Within transition-state theory on rev-vdW-DF2//r²SCAN+rVV10, the etch step (*O)3Si(OH) + HF(g) + NH3(g) → (*O)2SiF(OH) + *OH + NH3(g) (HF breaking the Si-O back bond, with NH3 as the proton's relay) on amorphous SiO2 with 2.1 OSiMe3 and 2.1 OH per nm² (at the Si that starts bonded to O at 1.60, O at 1.61, O at 1.62 and O at 1.65 Å, whose 1.61 Å bond breaks, 1.45 nm² cell) (remark: r2SCAN+rVV10 missed its lab check on barriers; a lower path may exist; a proton is already shared or passed in the adsorbed state; one patch of a glass that a learned potential made; one site of one small amorphous model; the products lie above the transition state) is found to have a log10 of the rate constant in s⁻¹ for reaction from the adsorbed state at 25 °C of -14.5, a log10 of the rate constant in s⁻¹ for reaction from the adsorbed state at 250 °C of -2.5 and a log10 of the rate constant in s⁻¹ for reaction from the adsorbed state at 600 °C of 4.0. N_O-Sc_Hf in ferroelectric orthorhombic hafnium oxide (ground-state configuration in each charge state) was studied in DD-r²SCAN (remark: not checked against measurements), where its relaxation volume at charge +3, Fermi level at the top of the valence band equals 6.8 Å3 and its relaxation volume in charge state +3 with the Fermi level at the conduction band minimum equals 12.2 Å3. An O atom (of a hydroxyl; neighbours In at 2.19 Å (which has 6 O), In at 2.22 Å (6 O), In at 2.25 Å (6 O); H at 1.012 Å; 1.01 Å from the defect) at interstitial H (charge +1; as a hydroxyl; nearest metals In at 2.6 Å, In at 2.7 Å, In at 2.8 Å, In at 2.9 Å and In at 3.0 Å) in amorphous In-Zn oxide (In:Zn = 2:1) was studied in r²SCAN with a full core hole (remark: such values missed their lab check; a learned potential made the glass), where its defect-induced shift of the same atom's O K-edge onset equals 1.60 eV and its O K-edge XAS centroid shift vs. the same atom in the defect-free structure equals 1.37 eV. The reaction N-H* + TiCp(NMe2)3 → N-Ti(C5H5)(NMe2)2* + HNMe2 (first ligand exchange) on β-Si3N4(0001) functionalized with 6.0 NH2 and 6.0 NH per square nanometer (calculated in a cell of 1.50 square nanometers) was studied in rev-vdW-DF2//r²SCAN+rVV10 (remark: r2SCAN+rVV10 missed its lab check on barriers), where its energy barrier relative to the adsorbed reactants equals 1.51 eV, its transition state energy ETS referenced to the non-interacting reactants equals 0.81 eV and its transition-state energy relative to the adsorbed products equals 0.02 eV. Within r2SCAN, a Zn atom (bonded to 5 O; to 4 O without the defect; 3.31 Å from the defect) at interstitial H (charge -1; as a hydroxyl; nearest metals Zn at 2.5 Å, Zn at 2.6 Å, Zn at 2.6 Å, Zn at 2.7 Å and In at 2.7 Å) in amorphous In-Zn-O with In:Zn = 1:5 (remark: not checked against measurements; a learned potential made the glass; it may ionize in a larger cell; metals trap two of the electrons, and in HSE06 such forms are almost never as stable as charge +1; includes a lasting rearrangement of the glass; without the cell's charged background, about 0.2 eV higher per unit of positive charge; with the core hole its sign may differ) is found to have an initial-state Zn 1s core-level binding energy shift relative to the Zn average in the defect-free film of -0.63 eV and an initial-state Zn 1s core-level binding energy shift relative to the same atom in the defect-free structure of -0.76 eV. Within ωB97M-V/C-PCM//B3LYP-D4, the aqueous cleavage of the Si-H bond of SiH-H on an edge of a ten-atom cage cut from silicon and capped with H, as on a (100) face (a cluster model of silicon) by OH⁻ with N(CH3)4⁺ (associative reaction path, 1 M etchant as a preformed complex, 3 added explicit waters) (remark: this method missed its lab check; the change with temperature is unreliable; B3LYP-D4 and ωB97M-V disagree, so the saddle may be misplaced) is found to have a log10(k_Eyring/s⁻¹) per bond at 80 °C with 1 mol/L pre-associated etchant of 3.2. Within rev-vdW-DF2 with HSE06 band edges, Mg_Cd in zinc-blende cadmium telluride [F-43m] (μi = μi(pure element) for every species) (remark: not checked against measurements) is found to have an energy of defect formation with the Fermi level at the gap centre of -0.98 eV and a favoured charge state with the Fermi energy at the middle of the band gap of 0.00 e. Au_Zn in zinc-blende ZnS (spin magnetic moments of 2 and 1 μB in charge states +1 and 0, respectively) was studied in r2SCAN (remark: such energies were too low in their lab check), where its vertical optical emission energy, conduction band to defect, charge +1 before capture equals 2.48 eV and its vertical valence-band-to-defect transition energy, initial charge +1 equals 0.23 eV. CH2CCHC on Al/Cu-terminated θ-CuAl2(101) was studied in r²SCAN+rVV10//rev-vdW-DF2 (remark: the same calculation in rev-vdW-DF2 missed its lab check), where its ΔE_form (ref. CH4(g) and H2(g)) equals 6.03 eV. Within optB88-vdW//rev-vdW-DF2, the reaction CH3CH(CH3)O* → CH3CHCH3* + O* on N/Ti-terminated TiN(100) (remark: not checked against measurements) is found to have a reaction energy for separately adsorbed reactants and products of 0.20 eV. Be_Al-Zn_Al in 2H-aluminum nitride (charge +1, spin 3/2, about Cs symmetry, nucleus: Al with 4 N at 1.87 to 1.92 Å, 3.79 Å from the atom with the most spin, mean of 2 alike) was studied in PBEsol on HSE06 geometries (remark: a lower, rearranged state exists; a state with opposed spins is lower; the ground state is unsure; not a gapped ground state in this method), where its ²⁷Al CQ equals 3.52 MHz and its integrated spin magnetization in the atom's Voronoi volume equals 0.001 electrons. Within PBEsol, the band of the rock of CH3 bonded to Pt (mixed with the bend of CH bonded to two C and Pt; 6 modes per cell) at the reacting site after the step Pt(MeCp)Me3 → C9H15Pt* + H* (Pt(MeCp)Me3 dissociates at a C-H bond of the ring's methyl) on Ir(111) covered by a quarter monolayer of fcc-hollow O in a (2×2) structure (cell covering 1.0 square nanometres) (remark: such values missed their lab check in r2SCAN+rVV10; the product may have lower forms) is found to have a harmonic band position averaged over modes with intensities as weights of 841 1/cm. Within r²SCAN+rVV10//rev-vdW-DF2, Ru(acac)3 on Ru(10-15) with 5.9 preadsorbed Si atoms per nm² (1.69 nm² cell, acac: acetylacetonate) (remark: the same calculation in rev-vdW-DF2 missed its lab check on clean surfaces) is found to have a binding energy to the surface (negative if bound) of -2.24 eV. An O atom (neighbours Ga at 1.83 Å (which has 4 O), Ga at 1.86 Å (4 O), In at 2.17 Å (5 O); 2.64 Å from the defect) at an O vacancy (charge 0; the missing O was bonded to 2 In and 2 Ga; nearest metals Ga at 1.5 Å, In at 1.8 Å, In at 2.2 Å, Ga at 2.5 Å and Ga at 3.7 Å) in amorphous In-Ga-O with In:Ga = 1:2 was studied in HSE06 ΔSCF on r²SCAN geometries (remark: not checked against measurements; a learned potential made the glass), where its XPS chemical shift ΔEb of the O 1s level relative to its mean in the defect-free film equals 0.85 eV. Within r²SCAN on HSE06 geometries, Mn_Sn in rutile tin dioxide (charge 0, spin 3/2, about D2h symmetry, nucleus: Sn with 6 O at 2.06 to 2.09 Å, 3.69 Å from the atom with the most spin, mean of 4 alike) (remark: the isotropic part lacks core polarization) is found to have an a_iso(¹¹⁹Sn) of -22.2 MHz and an anisotropic part (A∥ − a)/2 of the ¹¹⁹Sn hyperfine interaction of -0.85 MHz. An O atom (neighbours In at 2.06 Å (which has 6 O), In at 2.18 Å (6 O), In at 2.24 Å (6 O), In at 2.48 Å (5 O); 2.58 Å from the defect) at an O vacancy holding one H (charge +1; as H on metal; the missing O was bonded to 2 In and 1 Ga; nearest metals Ga at 1.9 Å, In at 2.1 Å, In at 2.7 Å, In at 3.3 Å and In at 3.5 Å) in amorphous In-Ga oxide (In:Ga = 2:1) was studied in r2SCAN (remark: such values missed their lab check; a learned potential made the glass), where its C_Q (e²qQ/h) of ¹⁷O equals -3.24 MHz and its quadrupolar asymmetry parameter ηQ equals 0.48.